Simulation summary

ordered Ge0.5Si2Sn0.5C2 in P3m1, No. 156, at 2 GPa by rev-vdW-DF2 (remark: doubtful) → density of states within about 0.2 eV of the Fermi level 0.193 states/eV per atom
Ge5HfNi in P4/mmm, No. 123 by DFT-PBE → density of states within about 0.2 eV of the Fermi level 0.582 states/eV per atom